rVV10 predicts that MgGeO2 (space group P63mc) has an E<sub>f</sub> of -1.83 eV atom⁻¹.
optB88-vdW predicts that TaLuAs<sub>2</sub> (space group P6<sub>3</sub>/mmc) has an E<sub>f</sub> of -0.81 eV atom⁻¹.